DFT results

PBEsol run on ZnAlBSe4 (I-4) finished: effective mass of electrons = 0.22 m_0